With mBEEF, we obtain for Ti2Pt2S5O3 (Cm, #8) (remark: doubtful: it includes the strain energy of another functional's geometry) a mixing enthalpy with respect to I41md TiPtO4 and I41md TiPtS4 of -7.254 meV atom⁻¹.
Calculations on TiPtSO3 (Cm, #8) with DFT (PBEsol) (remark: doubtful: the cell and its end members may not have kept one structure) yield a mixing enthalpy with respect to I41md TiPtO4 and I41md TiPtS4 of 116.7 meV atom⁻¹.